- Si: silicon with 2 Cu and 1 H added, in charge state −1, structure 07e1ba: PBEsol energy from the start -0.08 eV